Calculated properties

gas-phase abstraction Rh(EtCp)(cod) + CH3 → Rh(cyclo[C(CH2CH2)CHCHCHCH])(cod) + CH4, cod: 1,5-cyclooctadiene; transition-state theory with Eckart tunneling on PBE0-D3(BJ)//ωB97X-D3(BJ) (remark: not checked against measurements); log10(k<sub>∞</sub>/cm³ molecule⁻¹ s⁻¹) at 100 °C -18.4; log10(k<sub>∞</sub>/cm³ molecule⁻¹ s⁻¹) at 200 °C -17.6; log10(k<sub>∞</sub>/cm³ molecule⁻¹ s⁻¹) at 300 °C -16.9; log10(k<sub>∞</sub>/cm³ molecule⁻¹ s⁻¹) at 400 °C -16.4
bare InSb(110) surface, reaction Al(CH3)3(g) → Al(CH3)2* + CH3* (dissociative adsorption; Al(CH3)2 goes to the Sb atom and CH3 to the In atom) at two bonded surface atoms (bare In and bare Sb), 1.80 nm² supercell; transition-state theory on r2SCAN+rVV10 (remark: this method missed its lab check on barriers); log10 of the reaction rate per free site in s⁻¹ from the gas at 1 Torr and 300 °C 2.6; log10 of the reaction rate per free site in s⁻¹ from the gas at 1 Torr and 400 °C 2.2; log10 of the reaction rate per free site in s⁻¹ from the gas at 1 Torr and 500 °C 2.0; log10 k<sub>ads</sub>→TS (k in s⁻¹) at 300 °C 8.9; log10 k<sub>ads</sub>→TS (k in s⁻¹) at 400 °C 9.5; log10 k<sub>ads</sub>→TS (k in s⁻¹) at 500 °C 9.9
uncoated MgO(100) substrate, ordered monolayer of the amine C10H6F17N (R-NH2 → RNH2*, R = 1H,1H,2H,2H-perfluorodecyl), 3.79 molecules per square nanometre, with 2 in the computational cell; optB88-vdW on rev-vdW-DF2 geometries (remark: this kind of calculation missed its lab check; such changes were mostly too negative); ΔWF upon coating (vacuum-level offset, band bending not included) -0.41 eV
Si<sub>0.5</sub>Ge<sub>0.5</sub>(100)-(2×1) with one Cl per dimer atom, etch step Cl(g) → Cl (on its neighbour Si), with none of the surface's bonds parted (the first reaction of Cl• near the Si-Si back bond of (*GeCl)(*Si)2SiCl), near the site: one Si atom starts bonded to Si at 2.35, Ge at 2.38, Ge at 2.40, Ge at 2.40 Å, 1.22 nm² cell; rev-vdW-DF2//r2SCAN+rVV10 (remark: r2SCAN+rVV10 missed its lab check on barriers; another bond may react more easily; its electronic state is in doubt; one random arrangement of the alloy; semilocal DFT tends to lower or remove radicals' barriers; the etchant has already bound at the start; the saddle may be that of another motion); activation energy from the initial state -0.01 eV
α-germanium, substitutional indium atom complexed with a substitutional indium atom, total magnetic moment 1 μB for q = -1 and 0 μB for q = -2; DD-r2SCAN + one-dimensional multiphonon theory with HSE06 coupling (remark: the pair isn't bound at some charges; from an extrapolated curve; other routes probably dominate; such values missed their lab check badly, and real capture can be far faster); direct nonradiative multiphonon hole capture cross section at T = 300 K, initial charge state -2 4.2e-19 cm²
wurtzite gallium(III) nitride, lithium replacing gallium complexed with aluminum replacing gallium, total magnetic moment 1 μB for q = -1 and 0 μB for q = -2; HSE06; total mass-weighted distortion ΔQ (-1/-2) 1.79 amu^½ Å; largest single-atom relaxation between charge states -1 and -2 0.24 Å
amorphous GaZnO_x (Ga/Zn = 1/1), 11 O atoms (those within 4 Å of the defect) at an O vacancy (charge 0; the missing O was bonded to 1 Ga and 2 Zn; nearest metals Ga at 1.5 Å, Zn at 1.6 Å, Zn at 1.7 Å, Zn at 3.5 Å and Zn at 3.6 Å); r²SCAN (remark: not checked against measurements; a learned potential made the glass); average defect-induced change in the initial-state O 1s binding energy of the same atoms 0.00 eV
amorphous InZnO_x (In/Zn = 5/1), O atom (bonded to 3 In; 2.03 Å from the defect) at interstitial H (charge -1; as a hydroxyl; nearest metals In at 2.5 Å, In at 2.5 Å, In at 2.6 Å, In at 2.9 Å and In at 2.9 Å); LAK on r2SCAN geometries (remark: such values missed their lab check; a learned potential made the glass; the structure isn't a minimum in HSE06; it may ionize in a larger cell; metals trap two of the electrons, and in HSE06 such forms are almost never as stable as charge +1; includes a lasting rearrangement of the glass); C_Q(¹⁷O) 4.87 MHz
the aqueous cleavage of the Si-O bond of Si(OSiH3)2F-OSiH3 (a cluster model of SiO2) by acid hydrolysis with H3O⁺, 3 further explicit waters, etchant at 1 mol/L, associative path; ωB97M-V/SMD//B3LYP-D4 (remark: this method missed its lab check; probably too high, as the hydronium must stay beside the bond); electronic energy ΔE of the first intermediate (an adduct) with the separated reactants as zero -6.2 kJ mol⁻¹; E<sub>el</sub>(TS2, 2 H transfers) − E<sub>el</sub>(separated reactants) 23.3 kJ mol⁻¹; electronic energy of the second intermediate (adduct) relative to the isolated reactants 0.7 kJ mol⁻¹; ΔE(IM3, adduct) relative to separated reactants 1.3 kJ mol⁻¹
amorphous multicomponent oxide with In, Ga and Zn cations in a mole ratio of 2:1:2, O atom (bonded to 2 In and 2 Zn; 3.12 Å from the defect) at interstitial H (charge -1; as a hydroxyl; nearest metals Zn at 2.4 Å, Zn at 2.5 Å, In at 2.7 Å, In at 2.9 Å and In at 3.0 Å); LAK on r2SCAN geometries (remark: such values missed their lab check; a learned potential made the glass; it may ionize in a larger cell; metals trap two of the electrons, and in HSE06 such forms are almost never as stable as charge +1; includes a lasting rearrangement of the glass); C_Q(¹⁷O) -1.56 MHz
gaseous VOF2, name: difluorooxovanadium; G0W0@ωB97X-D3(BJ)//ωB97X-D3(BJ) (remark: not checked against measurements); binding energy of occupied level 7, counted from the highest, with levels of like energy grouped 16.6 eV; binding energy of occupied level 8, counted from the highest, with levels of like energy grouped 29.4 eV; binding energy of occupied level 9, counted from the highest, with levels of like energy grouped 36.4 eV
clean monoclinic HfO<sub>2</sub>(-111) slab, Al atom (bonded to 3 C, and to O of the surface) of intact adsorbed AlMe3, surface concentration Γ = 0.76 nm⁻²; r2SCAN+rVV10; shortest Al–C bond length 1.96 Å; maximum Al–C bond length 2.10 Å; Al(adsorbate)-O(surface) bond distance 1.79 Å; vertical distance above the highest heavy atom of the adsorbate-free surface 1.7 Å
a free-standing (111) film of 6 cation layers cut from polar orthorhombic (Pca21) HfO2, polar axis c, with 1 × (OH⁻ added on the positive face and H⁺ added on the negative face), doped with 1 Ti for Hf per 45 Å² cell, dopants in the outermost cation layer at the polarization's negative face; PBEsol on r2SCAN+rVV10 geometries (remark: not checked against measurements); dopant solution energy (rutile TiO<sub>2</sub> consumed, monoclinic HfO<sub>2</sub> formed) 0.081 eV per Ti
polar orthorhombic (Pca21) ZrO2 with Ba on 6.25% of the cation sites and Ta on 12.5% of the cation sites, stress-free, one quasi-random Zr26Ta4Ba2O64 cell, single domain, axis 1 the long one and 3 along the polarization as counted from fluorite; LDA (remark: not checked against measurements); C<sub>11</sub> 349 GPa; C<sub>22</sub> 342 GPa; C<sub>33</sub> 328 GPa; C<sub>23</sub> 123 GPa; C<sub>13</sub> 115 GPa; C<sub>12</sub> 148 GPa
amorphous multicomponent oxide with In, Ga and Zn cations in a mole ratio of 1:2:1, O atom (of a hydroxyl; neighbours Ga at 1.96 Å (which has 5 O), Zn at 2.06 Å (3 O); H at 0.969 Å; 0.97 Å from the defect) at interstitial H (charge -1; as a hydroxyl; nearest metals Zn at 2.5 Å, Ga at 2.5 Å, Ga at 2.6 Å, Zn at 2.9 Å and Ga at 3.1 Å); HSE06 ΔSCF on r2SCAN geometries (remark: a learned potential made the glass; it may ionize in a larger cell; metals trap two of the electrons, and in HSE06 such forms are almost never as stable as charge +1; includes a lasting rearrangement of the glass; without the cell's charged background, about 0.2 eV higher per unit of positive charge); ΔBE(O 1s) relative to the O mean in the defect-free film 0.28 eV
bond scission of adsorbed CH<sub>2</sub>CCH that gives CHCCH* and H* on iridium (100); RPBE//rev-vdW-DF2; E<sub>TS</sub> − E<sub>IS</sub>, with the adsorbed reactant as initial state 1.31 eV
Al<sub>3</sub>Hf intermetallic (I4/mmm), Al3Ti-type structure; RPBE on rescaled r2SCAN geometries (remark: not checked against measurements); bulk Sharvin conductance per unit area in the [11-1] direction at 300 K 0.474 ×10¹⁵ S/m²
the gas-phase protolysis Pt(CH3)2Cp(OH) + H2O → Pt(CH3)Cp(OH)2 + CH4; PBE0-D3(BJ)//ωB97X-D3(BJ) (remark: the same calculation in ωB97M-V missed its lab check on activation energies; part of the path wasn't followed, so the barrier may be higher); activation enthalpy at 298 K relative to the separated reactants on the singlet surface 157.3 kJ mol⁻¹
zb-GaN with 4.17% As on the anion sublattice, unstrained Ga<sub>48</sub>N<sub>46</sub>As<sub>2</sub> supercell; LDA (remark: not checked against measurements); energy relative to the wurtzite-type (B4) structure 12.5 meV per formula unit
bare TiN(100), surface Ti atom (bonded to 5 N, and to O of the adsorbate; 0.1 Å below the adsorbate-free surface's top heavy atom; one of 3 alike) beside intact adsorbed Si(OEt)4, coverage 0.86 per nm²; r2SCAN ΔSCF on r2SCAN+rVV10 geometries (remark: its lab check passed, but had no case like this; its calibration, in a metal, may not carry over); binding energy of the Ti 2p3/2 photoemission line (zero at the Fermi level, calibrated using one measured line) 454.89 eV
W2C (P-31m), Ta migration by the vacancy mechanism, on W's site, paired with a vacancy of W, rich limits set by the pure elements or spontaneous vacancies, ignoring other compounds; optB86b-vdW on r2SCAN geometries (remark: the same calculation in r2SCAN missed its lab check; diffusion in real samples may be far faster); activation energy of diffusion with equilibrium vacancies, W-rich 4.67 eV; activation energy of diffusion with equilibrium vacancies, C-rich 4.60 eV
substitutional Ir atom in the top layer of Ti(0001); r2SCAN+rVV10 on rescaled rev-vdW-DF2 geometries (remark: the same calculation in rev-vdW-DF2 missed its lab check on pure metals; magnetic, but relaxed without spin); ΔE<sub>sub</sub> (Ir from Ir(s), Ti to Ti(s)) -1.94 eV; seg. energy (ref. like site at depth 4.5 Å, negative favors this site) -0.39 eV
single interstitial W atom in a-In<sub>2</sub>O<sub>3</sub>, +6 charge state, Fermi level at the middle of the gap, averaged over supercells using the most stable site in each; r²SCAN (remark: not checked against measurements; a learned potential made the glass); solution energy relative to bulk W -7.67 eV; solution energy (atomic W reference) -15.60 eV
hydroxylated monoclinic ZrO<sub>2</sub> (-111) facet with 4.5 μ-OH groups per nm², surface Zr atom (bonded to 6 O and H; 1.6 Å below the adsorbate-free surface's top heavy atom; one of 2 alike) beside intact adsorbed SiH4, surface concentration Γ = 0.75 nm⁻²; PBEsol ΔSCF on r2SCAN+rVV10 geometries (remark: its lab check passed, but had no case like this; its calibration, in a metal, may not carry over; a bond of the surface opens; less sure for a transition metal in a compound); BE(Zr 3d5/2) relative to E<sub>vac</sub> of the surface prior to adsorption (single-line experimental calibration) 185.73 eV